Calculations on Ag2Pd3Zn (P4/mmm) with DFT-PBEsol yield an elastic constant C33 of 178.0 GPa, an elastic constant C44 of 89.02 GPa, a VRH Poisson's ratio of 0.363, a polycrystalline longitudinal elastic wave velocity vl of 4.459 km/s, a transverse wave speed cT in a polycrystalline solid of 2.066 km/s and a Debye temperature from elastic constants of 281.3 K.
With RPA@r²SCAN, we obtain for RbNa2BN2 (I4/mmm) a formation energy of -0.63 eV/atom.
With DFT-r2SCAN, we obtain for L12 NiAu3 a formation energy of 0.12 eV/atom.
With DFT-PBEsol, we obtain for Ni2InSn (P4/mmm) an atomic volume of 15.1 Å³ per atom.
With optB86b-vdW, we obtain for MgTaRh2 (P4/mmm) (remark: doubtful: it includes the strain energy of another functional's geometry) a formation energy of -0.54 eV/atom.
With HSEsol, we obtain for Ba2V3O9 (P21) (+1.5% [001] uniaxial strain) a computed band gap Eg of 2.63 eV.
Calculations on La3Ge (I4/mmm) (using the La3Sn cell parameters) with DFT-HSE06 yield a DOS near EF (about ±0.2 eV) of 1.016 states/eV per atom and an average band velocity magnitude at EF of 4.319 10⁵ m/s.
Calculations on Pd2PtSn (P4/mmm) (-4.5% equibiaxial strain in (001)) with rVV10 yield a wavenumber of the lowest-lying optical phonon at the Brillouin zone centre (negative if imaginary) of 74.73 cm-1.